Computed values

Formula	Symmetry	Method	DOS(E_F) (with SOC) [per eV per atom]
WMoIrPt	Pmmm, orthorhombic	r²SCAN	0.52
Pd2Pt2Cu5	P-1	r²SCAN	0.42
Ba2FeIrO6	P-3m1, trigonal	r2SCAN+U	0.20
Hf2ZnSb	P2_1/m, monoclinic	r²SCAN	0.44